First-principles data

At the RPBE-D3//r2SCAN+rVV10 level, Zr(NMe2)4 adsorbed on α-cristobalite SiO2(101) with 2.4 OSiMe3 and 2.4 OH per nm² (non-dissociative adsorption, θ = 0.61 nm⁻²) (remark: not checked against measurements; one of several forms of this termination) shows an E_slab+ads − E_slab − E_ads,free of -0.89 eV. At the r2SCAN+rVV10//rev-vdW-DF2 level, adsorbed CH3CH2CH3 on Ni(111) (remark: the same calculation in rev-vdW-DF2 missed its lab check) shows a chemisorption or physisorption energy (negative if bound) of -0.44 eV and a formation energy ΔE_f with respect to gaseous CH4 and H2 of 1.06 eV. According to optB88-vdW//rev-vdW-DF2, adsorbed CH3CH2CH3 on Ru(10-15) (remark: the same calculation in rev-vdW-DF2 missed its lab check) has a chemisorption or physisorption energy (negative if bound) of -0.67 eV and a formation energy ΔE_f with respect to gaseous CH4 and H2 of 0.66 eV. According to HSE06-D3//r2SCAN+rVV10, MeOH adsorbed on hydroxylated anatase TiO2(001), with 4.7 terminal OH per nm² (non-dissociative adsorption, θ = 0.78 nm⁻²) (remark: not checked against measurements; the real surface's reconstruction is left out) has an E_slab+ads − E_slab − E_ads,free of -0.84 eV.